When the reaction CH3CHC(C)O* → CH2CHC(C)O* + H* on Ru(10-15) is calculated with r²SCAN+rVV10//rev-vdW-DF2 (remark: the same calculation in rev-vdW-DF2 missed its lab check), the reaction barrier measured from the adsorbed reactant is 0.40 eV.
We ran r²SCAN + a Boltzmann size-effect model on YMgCu₄ (F-43m) ((111) single crystal, transport along [10-1], fully diffuse surface scattering (p = 0)) (remark: not checked against measurements; its bulk resistivity comes from a calculation that missed its lab check) and found that its ρ_film (5 nm, 295 K) is 27.1 uOhm cm, its ρ_film (10 nm, 295 K) is 20.0 uOhm cm and its ρ_film (20 nm, 295 K) is 16.5 uOhm cm.
When Na incorporated on the Sn sublattice (NaSn) in rutile tin dioxide (P4₂/mnm) (q = -3, defect density 1×10²⁰ cm⁻³, without phonon-carrier scattering, orientational average) is calculated with PBEsol (partly with r²SCAN force constants) + T-matrix and Boltzmann transport (remark: the same calculation in r2SCAN missed its lab check on dopants that give free carriers; the change in the bonds probably reaches beyond the atoms calculated), the κ_lat at 300 K with the defects modeled as pure mass disorder is 33.2 W/(m·K).
When a C atom (bonded to 3 H and C; one of 6 alike) of gaseous triisopropylgallium (Ga(iPr)3) (isolated, in vacuum) is calculated with RPBE ΔSCF on r²SCAN+rVV10 geometries (remark: its lab check passed, but lacked some of these elements), the C 1s core-electron binding energy (CEBE) relative to vacuum after calibration to a single measured line is 290.12 eV and the shift in C 1s core ionisation energy relative to carbon attached to 4 H in CH₄ gas is -0.73 eV.
We ran binary-encounter-Bethe (BEB) theory on Hartree-Fock orbitals with an ωB97M-V threshold on gaseous Al(NCO) (name: (isocyanato)aluminium) (remark: not checked against measurements) and found that its total electron-impact ionization cross section at 10 eV is 0.153 Å², its total electron-impact ionization cross section at 12 eV is 0.677 Å², its total electron-impact ionization cross section at 15 eV is 1.71 Å², its total electron-impact ionization cross section at 20 eV is 3.15 Å², its total electron-impact ionization cross section at 30 eV is 5.28 Å² and its total electron-impact ionization cross section at 50 eV is 6.87 Å².
We ran LAK ΔSCF on r²SCAN geometries on an O atom (of a hydroxyl; neighbours Ga at 1.95 Å (which has 4 O), Zn at 2.19 Å (4 O), In at 2.39 Å (6 O); H at 0.972 Å; 0.97 Å from the defect) at interstitial H (charge -1; as a hydroxyl; nearest metals In at 2.5 Å, Ga at 2.5 Å, Ga at 2.6 Å, Zn at 2.6 Å and In at 3.1 Å) in low-density non-crystalline InGaZnO₄ (mass density 5.53 g/cm³) (remark: a learned potential made the glass; metals trap two of the electrons, and in HSE06 such forms are almost never as stable as charge +1; includes a lasting rearrangement of the glass; without the cell's charged background, about 0.2 eV higher per unit of positive charge) and found that its core-electron binding energy shift ΔCEBE of O 1s from the O mean in the defect-free film is 1.94 eV.
We ran RPBE+D4 on Al substituting for Ni at the coincidence interface of NiAl(110) with two sheets of graphene (one antisite atom every 1.04 nm², supercell of 9:20 surface cells, 30° in-plane rotation, 0.8% and -1.2% strain on the graphene side) (remark: the same calculation in r2SCAN missed its lab check; an idealized interface, with no sites tried inside the graphene) and found that its antisite-induced change in W_sep per atom, Rice–Wang thermodynamic model, antisite on the NiAl fracture surface (negative if embrittling) is 0.02 eV.
We ran ωB97M-V//ωB97X-D3(BJ) on the gas-phase dissociation ZnEtI⁻ → ZnI⁻ + C2H5 (remark: not checked against measurements) and found that its 0 K dissociation energy is 0.91 eV.
We ran rev-vdW-DF2 on A15 Nb3Al (Pm-3n) and found that its phonon cutoff frequency ν_max, excluding LO–TO splitting is 292 cm⁻¹, its zero-point energy is 0.031 eV/atom and its molar vibrational entropy at 298 K (per mole of formula units) is 137.3 J/(mol K).
When the reaction [C2H3O2]* + Mo(cht)(CO)3 → [C2H3O2]Mo(cht)(CO)2* + CO (Mo(cht)(CO)3 = tricarbonyl(cycloheptatriene)molybdenum) at a full inhibitor layer of acetic acid (bound by AcOH + OH* → C2H3O2* + H2O; 3.4 per nm²), less one molecule per cell, on amorphous SiO2 with 4.1 OH per nm² (1.45 nm² cell, gas at 10 Pa) is calculated with transition-state theory on r²SCAN+rVV10 (remark: not checked against measurements; an unconfirmed saddle; one patch of a glass that a learned potential made; the slab has a lower form; with estimated vibrations), the activation energy for reaction out of the adsorbed state from the Arrhenius equation at 250 °C is 1.61 eV, the log10(ν / s⁻¹) of the reaction out of the adsorbed state at 250 °C is 13.1, the log10 of the first-order rate constant for reaction of the adsorbed species, in s⁻¹, at 250 °C is -2.4, the common logarithm of the rate coefficient for the reverse process (per second) at 250 °C is 9.9 and the log10 of the reactive sticking coefficient at 250 °C is -13.9.
We ran r²SCAN+rVV10 on the SnSe₂(1L)/Ga₂Se₃(1L) stack (polar Ga₂Se₃, α-In₂Se₃ prototype) (1×1 SnSe₂ on the tetrahedral side of a 1×1 polar layer strained to match, P toward SnSe₂) (remark: not checked against measurements; rough, as the gap is nearly or fully closed) and found that its interlayer binding energy per unit area is 15.81 meV/Å^2, its spacing of the atomic planes bounding the van der Waals gap is 3.190 Å and its net electron transfer from the polar layer into SnSe₂ is 2.84 ×10¹² cm⁻².
When a substitutional Co impurity (CoGe) in germanium (net magnetization 0 μB (q = +1), 1 μB (q = 0)) is calculated with HISS (remark: may be a broken-symmetry spin state; one charge would lose its carrier to a band; this level is far from its measurements; such barriers missed their lab check, and real ones can be far lower), the classical activation energy for hole capture at charge 0, from the CC diagram is 0.18 eV and the Marcus barrier for valence-band hole capture by the 0 charge state is 0.18 eV.
We ran harmonic transition-state theory on r²SCAN+rVV10//rev-vdW-DF2 on the reaction TiCl2* + H* → TiCl* + HCl* on Si/Ti-terminated C54-TiSi2(131) (axes a < b < c) (remark: the same calculation in rev-vdW-DF2 missed its lab check on barriers; freeing the products takes more than this barrier; the saddle is mainly another motion than the bond's breaking; a reactant or product has no intact minimum) and found that its log10 of the forward rate coefficient in s⁻¹ per surface site at 200 °C, for unit coverages of the reactants is -18.1, its log10 of the forward rate coefficient in s⁻¹ per surface site at 300 °C, for unit coverages of the reactants is -12.4 and its log10 of the forward rate coefficient in s⁻¹ per surface site at 400 °C, for unit coverages of the reactants is -8.5.
When S interstitial migration in titanium nitride (Fm-3m) (stable configuration: substitutional S on the N sublattice plus the ejected N atom) is calculated with RPBE + harmonic transition-state theory on rescaled r²SCAN geometries and vibrations (remark: not checked against measurements; the small cell strains the interstitial, raising its energy; the small cell strains the saddle, raising its energy; most of the impurity would be trapped at vacancies, so a measured diffusivity would be lower), the common logarithm of the diffusion constant in m² s⁻¹ at 100 °C is -43.1, the common logarithm of the diffusion constant in m² s⁻¹ at 400 °C is -26.9, the common logarithm of the diffusion constant in m² s⁻¹ at 800 °C is -19.4, the activation energy for diffusion from the Arrhenius slope at 400 °C is 2.69 eV and the log10 of the diffusion pre-exponential factor D0 (m²/s) at 400 °C is -6.8.
We ran hybrid DFT (HSE06) on a Cl interstitial defect (Clᵢ) in ζ-niobium pentoxide (remark: a lower state may be missing; an unsure finite-size correction; the host's gap is unsure; this method missed its lab check) and found that its charge-state transition level (5+/+) referenced to the VBM is 1.47 eV and its charge-state transition level (5+/+) under the CBM is 2.70 eV.
We ran ωB97M-V//ωB97X-D3(BJ) on the SeOBr⁺ + O + 2e⁻ channel in electron ionization of gaseous SeO₂Br (remark: not checked against measurements) and found that its thermodynamic energy threshold E_thr at 0 K is 11.76 eV.
When the aqueous cleavage of the Si-N bond of SiH2(NH2)-NHSiH3 (a cluster model of hydrogen-rich nitride or polysilazane) by F⁻ (3 further explicit waters, etchant at 1 mol/L, associative path) is calculated with LC-ωPBE-D3(BJ)/SMD//B3LYP-D4 (remark: this method missed its lab check; the change with temperature is unreliable; ωB97M-V's Si-N barriers are far below those from measured etch rates), the log10 of the per-bond transition state theory rate in s⁻¹ at 80 °C in 1 M etchant is -0.2.
We ran CCSD(T)//ωB97X-D3(BJ) on the gas-phase dissociative ionization e⁻ + AlHMeCl → AlHMe + Cl⁺ + 2 e⁻ (remark: not checked against measurements) and found that its thermodynamic energy threshold E_thr at 0 K is 18.11 eV.
We ran r²SCAN-D4/SMD//B3LYP-D4 on the aqueous-phase water attack that breaks the Si-O bond of the Si oxynitride model cluster Si(NH₂)₃-OSiH₃ (associative route in pure H₂O, 3 explicit waters in addition to the reactants) (remark: this method missed its lab check; probably overstates the barrier, as another protonated group would leave first) and found that its ΔG‡ at 25 °C (maximum rise in G from the reactants or any prior on- or off-path minimum) is 73.3 kJ mol⁻¹ and its log10(k_Eyring/s⁻¹) per bond at 25 °C in pure water is -0.1.
We ran transition-state theory on r²SCAN+rVV10 on the ligand transfer F* + BCl3 → Cl* + BFCl2, which hands Cl to a top Hf atom (originally bonded to 6 F) on (100) surface of HfF₄ (1.52 nm² surface cell) (remark: this method missed its lab check on barriers) and found that its base-10 logarithm of the forward rate per unoccupied site in s⁻¹, from the gas at 1 Torr, 150 °C is 3.8, its base-10 logarithm of the forward rate per unoccupied site in s⁻¹, from the gas at 1 Torr, 250 °C is 3.3, its base-10 logarithm of the forward rate per unoccupied site in s⁻¹, from the gas at 1 Torr, 350 °C is 2.9, its lg(k/s⁻¹) at 150 °C, reactant already adsorbed is 8.8, its lg(k/s⁻¹) at 250 °C, reactant already adsorbed is 9.4 and its lg(k/s⁻¹) at 350 °C, reactant already adsorbed is 9.8.
When a H–La defect pair (Hᵢ–La_Hf) in m-hafnium oxide (net magnetization 2 μB (q = +2), 1 μB (q = +1)) is calculated with HISS (remark: the same atoms are lower as another defect; from an extrapolated curve; such values missed their lab check), the reorganization energy in charge state +2, from the optimized geometry of charge state +1 is 1.35 eV and the Huang–Rhys S of the final charge state +2 after a vertical transition at the geometry of charge state +1 is 44.
We ran B2GP-PLYP-D3(BJ)//ωB97X-D3(BJ) on the gas-phase dissociation ZnCp → Zn + Cp (remark: not checked against measurements) and found that its BDE at 0 K is 0.73 eV.
We ran HSE06 on r²SCAN geometries on a Zn atom (bonded to 4 O at 1.97 to 2.01 Å) in amorphous In-Zn oxide (In:Zn = 1:3) (defect-free, quenched sample 2) (remark: such values missed their lab check; a learned potential made the glass) and found that its electric quadrupole interaction constant C_Q(⁶⁷Zn) is 12.3 MHz.
We ran PBE0-D3(BJ)//ωB97X-D3(BJ) on the reactant complex of the gas-phase oxidative addition CoCp(CO) + SiH2Cl2 → CoH(SiHCl2)Cp(CO) (triplet state) (remark: not checked against measurements) and found that its ΔH_298 with respect to the isolated reactants is -13.5 kJ mol⁻¹.
We ran LAK on r²SCAN geometries on an O atom (bonded to 1 In and 3 Zn at 1.91 to 2.18 Å) in amorphous indium gallium zinc oxide with an atomic ratio of In:Ga:Zn = 1:1:4 (pristine structure from quench run 3) (remark: such values missed their lab check; a learned potential made the glass) and found that its ¹⁷O quadrupolar coupling constant C_Q is 1.93 MHz.
We ran HSE06 on r²SCAN+rVV10 geometries on a parallel bilayer of HfS2 in AbC AbC stacking (sites lettered from the bottom, anions in capitals) (remark: not checked against measurements) and found that its energy of the valence band top at the Gamma point measured from the vacuum level above is -6.995 eV, its wavefunction weight on layer 1 from the bottom at the valence band edge Ev is 50 %, its wavefunction weight on layer 2 from the bottom at the valence band edge Ev is 50 %, its CBM energy at the M point referenced to the top-surface vacuum level is -4.964 eV, its layer-projected weight of the conduction band minimum (CBM) on layer 1 from the bottom is 50 % and its layer-projected weight of the conduction band minimum (CBM) on layer 2 from the bottom is 50 %.
When the reaction Zn* + BBr3(g) → [1 B in Zn's place, with 1 Br adsorbed]* + ZnBr2(g) at a top Zn atom (originally bonded to 3 O) on clean w-ZnO(10-10) (1.34 nm² surface cell) is calculated with HSE06-D3(BJ)//r²SCAN+rVV10 (remark: not checked against measurements), the conversion reaction energy is -3.94 eV.
When C incorporated on the O sublattice (CO) in magnesium oxide (charge +2, spin 1, about C2v symmetry, nucleus: Mg with 6 O at 2.02 to 2.38 Å, 3.18 Å from the atom with the most spin, mean of 2 alike) is calculated with hybrid DFT (HSE06) (remark: this charge is never the stable one; the isotropic part lacks core polarization), the ²⁵Mg isotropic hyperfine coupling constant is -0.78 MHz and the b(²⁵Mg) = (A∥ − a)/2 is -0.20 MHz.
When aqueous [ScF5(H2O)]²⁻ (octahedral, singlet) is calculated with ωB97M-V/SMD//B3LYP-D4 with no outer waters, the Sc IAO atomic charge is 1.40 e, the average net charge per F ligand from IAO population analysis is -0.70 e, the net charge of the inner-sphere water molecule in the intrinsic atomic orbital basis is 0.12 e and the max q_IAO(H) is 0.426 e.
When the O atom (of those within 4 Å) whose 1s level changes most at an O vacancy holding one H (charge +1) in amorphous In-Ga oxide (In:Ga = 1:2) is calculated with LAK ΔSCF on r²SCAN geometries (remark: not checked against measurements; a learned potential made the glass; without the cell's charged background, about 0.2 eV higher per unit of positive charge; some sites include a lasting rearrangement of the glass), the mean O 1s core-level binding-energy shift over 6 sites (relative to the O mean in the defect-free film) is 0.34 eV, the O 1s core-level shift (CLS) from the mean O 1s BE of the defect-free film, minimum across 6 sites is -0.10 eV and the maximum ΔEB(O 1s) over 6 sites, referenced to the mean for O in the defect-free film is 0.83 eV.
When rutile TiO₂ with 2 Ti replaced by La and 1 oxygen vacancy in a supercell of 8 formula units (single-domain (110) film at 0 K, biaxial strain of -2%, lowest-energy atomic arrangement found, space group P1, ideal rutile basis with a ≤ b, constant-strain values) is calculated with DFT-PBEsol (remark: the same calculation in r2SCAN+rVV10 missed its lab check; the rutile cell is probably only metastable; the rutile cell is partly reconstructed; for one orientation of the dopants; r2SCAN+rVV10 missed a lab check of how strain shifts anatase's soft mode; undoped rutile TiO2 comes out much too soft), the out-of-plane induced polarization at 1 MV/cm (softer sense) is 1.15 μC/cm² and the stored energy density U (E = 1 MV/cm, out of plane, softer polarity) is 0.58 J/cm³.
We ran DFT (LDA) on Sr/Zr co-doped zinc-blende GaN (8.33% Sr and 8.33% Zr, as fractions of cation sites) (fully relaxed, single Ga₄₀Sr₄Zr₄N₄₈ SQS) (remark: not checked against measurements) and found that its ΔE vs. wurtzite (B4) is 25.7 meV per formula unit.